Computed values

compound & space group & measured & functional & SOC-corrected r2SCAN band gap [eV] \\
\hline
tetragonal ordered Sr0.5Ca0.5Te & P4/mmm, #123 & - & r2SCAN + SOC & 1.75 \\
Na2In2ZrS6 & C2/m & - & r2SCAN + SOC & 1.65 \\
monoclinic YAlSe3 (yttrium aluminum selenide) & Pm, #6 & - & r2SCAN + SOC & 1.96 \\
cubic Cs2BaCdCl6 (cesium barium cadmium chloride) & Fm-3m, #225 & - & r2SCAN + SOC & 5.09 \\
tetragonal KTlCl4 (potassium thallium chloride) & I4_1/a, #88 & - & r2SCAN + SOC & 2.74 \\
tetragonal C8H24Cl4N2Pd & P4_2/mnm, #136 & - & r2SCAN + SOC & 2.05 \\
orthorhombic indium(I) chloride & Cmcm, #63 & - & r2SCAN + SOC & 1.15 \\
tetragonal Li2HgGeO4 & I-42m, #121 & - & r2SCAN + SOC & 1.49 \\
tetragonal Cu2BeSnTe4 (copper beryllium tin telluride) & I-4, #82 & - & r2SCAN + SOC & 0.10 \\
tetragonal Rb2KCdH5 (rubidium potassium cadmium hydride) & I4/mcm, #140 & - & r2SCAN + SOC & 3.64 \\
monoclinic YSc3O6 (yttrium scandium oxide) & P2_1/m, #11 & - & r2SCAN + SOC & 3.19 \\
monoclinic Rb2PbTh2Te6 (rubidium lead thorium telluride) & C2/m, #12 & - & r2SCAN + SOC & 2.10 \\
trigonal Li3AcP2 (lithium actinium phosphide) & P-3m1, #164 & - & r2SCAN + SOC & 1.04 \\
HgGeF3 & P-1 & - & r2SCAN + SOC & 1.03 \\
tetragonal ordered Ba0.5Sr0.5S & P4/mmm, #123 & - & r2SCAN + SOC & 2.60 \\
Rb3Hg2Cl2F5 & I4/mmm & - & r2SCAN + SOC & 1.86 \\
orthorhombic C8H6BrNS & P2_12_12_1, #19 & - & r2SCAN + SOC & 2.33 \\
triclinic C18H12N2O4 & P-1, #2 & - & r2SCAN + SOC & 3.49 \\
trigonal SrAg2Te2 (strontium silver telluride) & P-3m1, #164 & - & r2SCAN + SOC & 1.21 \\
C3H11IN2 & P21/c & - & r2SCAN + SOC & 4.79 \\
orthorhombic Ag2AsOF5 & Imm2, #44 & - & r2SCAN + SOC & 1.85 \\
LiC5H3O2N4·2H2O & P1 & - & r2SCAN + SOC & 3.52 \\
orthorhombic calcium hydride bromide & Cmcm, #63 & - & r2SCAN + SOC & 4.67 \\
orthorhombic Cs-Rb-Mg-Pb compound CsRbMgPb & Ama2, #40 & - & r2SCAN + SOC & 0.13 \\
hexagonal lead sulfide & P6_3mc, #186 & PbS (Fm-3m): band gap = 0.4 eV (bulk) & r2SCAN + SOC & 0.29 \\
monoclinic BaLaGaO4 (barium lanthanum gallium oxide) & P2_1/m, #11 & - & r2SCAN + SOC & 4.24 \\
trigonal Cs3Hg2CdF9 (cesium mercury cadmium fluoride) & P-3m1, #164 & - & r2SCAN + SOC & 1.87 \\
monoclinic C2H4Ba2F2O6S2 & P2_1/c, #14 & - & r2SCAN + SOC & 6.70 \\
monoclinic Ba2Zn2P2O & C2/m, #12 & - & r2SCAN + SOC & 1.17 \\
rhombohedral NaBaY(BO3)2 & R-3, #148 & - & r2SCAN + SOC & 4.59 \\
rhombohedral ZnIn4P4S & R3m, #160 & - & r2SCAN + SOC & 0.98 \\
cubic Ra2ScTaO6 (radium scandium tantalum oxide) & Fm-3m, #225 & - & r2SCAN + SOC & 3.52 \\